Formula, System, Functional, Remark, Result
polar orthorhombic HfO2 (No. 29) with 1.56% of the anions replaced by C and 1.56% of the O sites vacant to balance charge, "stress-free, Hf32CO62 cell, lowest unconstrained path found for polarization reversal in 32 formula units", HSE06 on r2SCAN+rVV10 geometries, -, theoretical band-gap energy (at the transition state) 4.3 eV
t-tellurium, "interstitial Au atom, with chemical potentials relative to the elements of 0 eV for Au", r2SCAN+rVV10 with HSE06 band edges + a hydrogenic model with r2SCAN's band mass, an unsure finite-size correction; a lower state may be missing; not checked against measurements, formation energy at the VBM for charge state 0 1.35 eV
C diffusion along the coincidence interface of Cu(111) with C-terminated 3C-SiC(-1-1-1), "matched at 13:9 surface cells, rotated by 13.9°, SiC strained by -1.4% and -1.4%", DFT (PBEsol), the same calculation in r2SCAN missed its lab check; an idealized interface, E_segr vs the solute in its ground-state site in bulk Cu (<0 = bound) -0.21 eV
C on O's site near the interface of amorphous SiO2 on amorphous InGaZnO4, 5.4 Å into the amorphous InGaZnO4 from interface 1, r2SCAN meta-GGA, one site in one model; a metastable level in HSE06; the glass itself may hold the carrier; includes a wider rearrangement of the stack; an unsure charge correction; the same calculation in HSE06 missed its lab check, (+3/+2) charge transition level above the a-InGaZnO4 VBM 1.42 eV